Simulation summary

PBEsol ΔSCF on r2SCAN+rVV10 geometries predicts that a Cu atom (in C10H14CuO4; bonded to 2 O and C, and to 3 Cu of the surface) of the adsorbed product of the step Cu(acac)2 → Cu(acac)* + acac* on bare Cu(111) (coverage 1.14 per nm²) (remark: its lab check passed, but had no case like this; the product may have lower forms; less sure for a transition metal in a compound) has a Cu 2p3/2 binding energy (referenced to the Fermi level, calibrated to one measured line) of 931.90 eV and a ΔEB(Cu 2p3/2) relative to the substrate line of -0.91 eV.
r2SCAN ΔSCF on r2SCAN+rVV10 geometries gives a surface Cu atom (bonded to 2 O, and to C and Mo of the adsorbate; 0.8 Å below the adsorbate-free surface's top heavy atom) beside intact adsorbed Mo(CO)6 on clean Cu2O(111) surface (surface concentration Γ = 0.81 nm⁻²) (remark: its lab check passed, but had no case like this; another termination may be more stable; the surface is metastable, as it has a lower form; partly dissociated, with a bond stretched by over 18%; includes a rearrangement of the slab; its calibration, in a metal, may not carry over; a bond of the surface opens; less sure for a transition metal in a compound) a Cu 2p3/2 core ionization energy (relative to the vacuum level of the surface with no adsorbate, calibrated using one experimental peak) of 937.53 eV.